| compound | theory | elastic stiffness constant C33 [GPa] | elastic stiffness constant C44 [GPa] | elastic stiffness constant C66 [GPa] |
|---|---|---|---|---|
| orthorhombic perovskite samarium scandate | AM05 | 288 | 83.6 | 103 |